{"compound": "ruthenium(0001)/rhombohedral perovskite-type lanthanum aluminate (112̄0)", "method": "r²SCAN+rVV10 with HSE06 band edges", "electron barrier [eV]": 1.79}
{"compound": "rhenium/silicon(111) interface", "observed": "Re on Si: Schottky barrier for electrons 0.77 eV ((100) face, n-type Si, polycrystalline metal, I-V)", "method": "r²SCAN with HSE06 band edges", "electron barrier [eV]": 0.554, "hole barrier [eV]": 0.565}
{"compound": "YZn(110)/strontium carbonate (101)", "method": "r²SCAN+rVV10 with HSE06 band edges", "remark": "this method failed a lab check: a barrier's change between two metals on one substrate", "electron barrier [eV]": 1.39, "hole barrier [eV]": 5.01}
{"compound": "Au(111) on Ga2O3(010) (β-gallia structure)", "observed": "Au on Ga2O3 (β): Schottky barrier for electrons 1.98 eV (C-V)", "method": "r²SCAN+rVV10 with HSE06 band edges", "electron barrier [eV]": 1.78}
{"compound": "Ta on GaP(001)", "method": "r²SCAN with HSE06 band edges", "remark": "this method failed a lab check: a barrier's change between two contacts on one III–V crystal; this method failed a lab check: a barrier's change between two nitrides or other such compounds on Si or Ge", "electron barrier [eV]": 1.29, "hole barrier [eV]": 0.942}
{"compound": "ML indium monoselenide on an aluminum(111) electrode", "method": "r²SCAN+rVV10 with HSE06 band edges", "remark": "this method failed a lab check: a barrier's change between two contacts, against spectra", "electron barrier [eV]": 0.203, "hole barrier [eV]": 2.21}
{"compound": "NiGa/cadmium sulfide (0001̄) interface", "method": "r²SCAN with HSE06 band edges", "remark": "this method failed a lab check: a barrier's change between two contacts on one III–V crystal; this method failed a lab check: a barrier's change between two nitrides or other such compounds on Si or Ge", "electron barrier [eV]": 0.407, "hole barrier [eV]": 1.76}
{"compound": "platinum(111)/silicon carbide (110) (F4̄3m), lattice match 2", "observed": "Pt on SiC (4H): Schottky barrier for electrons 1.39 eV (film, (0001) face, n-type, metal sputtered at 200 C, I-V)", "method": "r²SCAN+rVV10 with HSE06 band edges", "remark": "this method failed a lab check: a barrier's change between two metals on one substrate", "electron barrier [eV]": 1.05, "hole barrier [eV]": 1.17}
{"compound": "erbium(0001)/copper indium telluride (103)", "method": "r²SCAN+rVV10 with HSE06 band edges", "remark": "this method failed a lab check: a barrier's change between two metals on one substrate; 4f levels left out", "electron barrier [eV]": 0.250, "hole barrier [eV]": 0.582}
{"compound": "vanadium nitride (100)/Ca₄Bi₂O(001)", "method": "r²SCAN+rVV10 with HSE06 band edges", "remark": "this method failed a lab check: a barrier's change between two metals on one substrate", "electron barrier [eV]": 0.849, "hole barrier [eV]": 0.0744}
{"compound": "potassium(100)/Y₃TaO₇(010), lattice match 2", "method": "r²SCAN+rVV10 with HSE06 band edges", "remark": "this method failed a lab check: a barrier's change between two metals on one substrate", "electron barrier [eV]": 0.278, "hole barrier [eV]": 4.79}
{"compound": "HoTl(100)/barium orthoplumbate (001)", "method": "r²SCAN+rVV10 with HSE06 band edges", "remark": "this method failed a lab check: a barrier's change between two metals on one substrate; 4f levels left out", "electron barrier [eV]": -0.182, "hole barrier [eV]": 2.59}
{"compound": "ML molybdenum diselenide on an iridium(100) electrode", "method": "r²SCAN+rVV10 with HSE06 band edges", "remark": "this method failed a lab check: a barrier's change between two contacts, against spectra", "electron barrier [eV]": 0.938, "hole barrier [eV]": 0.867}
{"compound": "copper(110)/lanthanum lutetium oxide (111)", "method": "r²SCAN+rVV10 with HSE06 band edges", "remark": "this method failed a lab check: a barrier's change between two metals on one substrate", "electron barrier [eV]": 3.32, "hole barrier [eV]": 3.24}
{"compound": "Pm-3m YAg(100) on I41/a ZrGeO4(001)", "method": "r²SCAN+rVV10 with HSE06 band edges", "remark": "this method failed a lab check: a barrier's change between two metals on one substrate", "electron barrier [eV]": 0.842, "hole barrier [eV]": 4.98}
{"compound": "ML tungsten diselenide on a titanium(112̄0) electrode", "method": "r²SCAN+rVV10 with HSE06 band edges", "remark": "the sheet didn't stay whole; this method failed a lab check: a barrier's change between two contacts, against spectra", "electron barrier [eV]": 0.669, "hole barrier [eV]": 1.08}